Simulation summary

With PBEsol ΔSCF on r²SCAN+rVV10 geometries, we obtain for a Ga atom (in CH3Ga; bonded to C, and to 3 Ru of the surface) of reacted GaMe3 (split into CH3Ga (on Ru) and 2 × CH3 (on Ru)) on bare (0001)-oriented ruthenium surface (surface coverage 0.99 nm⁻²) (remark: its lab check passed, but had no case like this; its calibration, in a metal, may not carry over; other products may be lower) a Ga 2p3/2 core-electron binding energy (CEBE) from E<sub>F</sub> on a scale anchored to one measured line of 1116.07 eV.
Calculations on the mean spectrum of 8 random O atoms in a-InGaZnO<sub>4</sub> (cooling rate 270 K/ps) (sample 2, generated by quenching, no defect introduced, smeared by 1 eV, energy axis anchored to the peak position measured for ZnO) with LAK with a full core hole on r²SCAN geometries (remark: not checked against measurements; a learned potential made the glass) yield an O K-edge XAS peak cross-section (1st of 2 peaks) of 0.91 Mb and an O K-edge XAS peak cross-section (peak 2 of 2) of 0.74 Mb.
Calculations on F interstitial at a prismatic ⟨a⟩ edge dislocation in Co [P6<sub>3</sub>/mmc] (slip vector 1/3⟨11-20⟩, slip plane (1-100), dislocation line parallel to [0001], linear defect density 1 per 8.2 Å) with RPBE (remark: an electronic state is unsure) yield a Löwdin charge of F in the bulk of -0.57 e.
With ωB97M-V//ωB97X-D3(BJ), we obtain for the ionizing electron–V(SiH<sub>3</sub>)Cl<sub>3</sub> collision producing VCl<sub>3</sub> + SiH<sub>3</sub>⁺ + 2e in the gas phase (remark: not checked against measurements) a thermodynamic threshold energy at 0 K of 9.33 eV.
Calculations on HfO<sub>2</sub> in the polar orthorhombic phase (space group Pca2_1, No. 29) with uncompensated V_O on 3.12% of O sites ((111) film, biaxial misfit strain -2%, Hf<sub>32</sub>O<sub>62</sub> computational cell, one domain, axis 1 longest, P defined relative to fluorite and pointing along axis 3) with LDA (remark: not checked against measurements) yield a stiffness coefficient C11 of 459 GPa, a stiffness coefficient C22 of 413 GPa, a stiffness coefficient C33 of 356 GPa, a stiffness coefficient C23 of 140 GPa, a stiffness coefficient C13 of 150 GPa and a stiffness coefficient C12 of 199 GPa.
Calculations on the recoil ejection of Ge from the surface of p(2×2)-reconstructed clean Ge(100) with buckled dimers (kick 25° from the outward normal at a random open azimuth to the Ge atom, which has 3 Ge-Ge bonds to the surface and is outermost, 1.28 nm² cell at 0 K, one trajectory after a recoil of 6.147 eV) with r²SCAN molecular dynamics yield an attractive force drawing Ge back to the surface after 14.36 fs of 2.42 eV/Å, an attractive force drawing Ge back to the surface after 32.57 fs of 2.99 eV/Å, an attractive force drawing Ge back to the surface after 52.31 fs of 1.96 eV/Å, an attractive force drawing Ge back to the surface after 81.89 fs of 1.09 eV/Å, an attractive force drawing Ge back to the surface after 118.94 fs of 0.66 eV/Å and an attractive force drawing Ge back to the surface after 172.85 fs of 0.29 eV/Å.
With ωB97M-V//ωB97X-D3(BJ), we obtain for gaseous Cu(PMe3)⁻ (in loosely held pieces, anion of: (trimethylphosphine)copper) a 2S+1 (ground state) of 1.
Calculations on the reaction SiOC(CH3)(CHC(CH3)(O))* → acac* + Si* on Cu(111) (acac: acetylacetonate) with harmonic transition-state theory on rev-vdW-DF2 (remark: this method missed its lab check on barriers) yield a log10(k<sub>f</sub>/s⁻¹) at 200 °C of 4.8, a log10(k<sub>f</sub>/s⁻¹) at 300 °C of 6.2, a log10(k<sub>f</sub>/s⁻¹) at 400 °C of 7.1 and a log10 of the site-normalized backward rate constant in s⁻¹ at unit coverages, 300 °C of 11.1.